Calculated properties

RPBE//rev-vdW-DF2 predicts that the reaction AlH(CH3CH(CH3)O)* → Al(CH3CH(CH3)O)* + H* on Al-terminated γ-TiAl(110) has a forward activation barrier from the adsorbed reactant of 0.54 eV.

ωB97M-V//r2SCAN+rVV10 gives the reaction O-H* + HfCp(OMe)3 → O-Hf(C5H5)(OMe)2* + MeOH (HfCp(OMe)3 = (cyclopentadienyl)trimethoxohafnium) on a-TiO2 with an OH site density of 4.1 sites/nm² (1.46 nm² supercell) (remark: not checked against measurements; one patch of a glass that a learned potential made) a ΔE_rxn (separated reactants → adsorbed products) of -2.57 eV, an E(separated products) − E(separated reactants) of -1.15 eV and a reaction energy for desorption of the gaseous product of 1.41 eV.